1. BaAl2NbO6 (R32): RPBE (remark: doubtful: it includes the strain energy of another functional's geometry) ΔEf -2.5 eV/atom
2. CdO2Sn (Cm), Cm ordering, 33% unlike pairs: revPBE+D3(BJ) (remark: doubtful: it includes the strain energy of another functional's geometry) ΔEf -1.0 eV/atom
3. AsCeIr (P63/mmc): MS2 (remark: doubtful: it includes the strain energy of another functional's geometry) ΔEf -1.0 eV/atom
4. elpasolite F6NaRb2Sc: DFT (r2SCAN) ΔEf -3.6 eV/atom